| formula | space group | system | method | remark | dNN(Ta–O) at q = +5 [Å] | dNN(Ta–O) at q = +4 [Å] | dNN(Ta–O) at q = +3 [Å] | dNN(Ta–O) at q = +2 [Å] | dNN(Ta–O) at q = +1 [Å] | dNN(Ta–O) at q = 0 [Å] |
|---|---|---|---|---|---|---|---|---|---|---|
| ZrSiO4 | I41/amd | interstitial Ta | DD-RSH-CAM | this charge state isn't settled | 1.81 | 1.94 | 2.00 | 2.07 | 2.12 | 2.16 |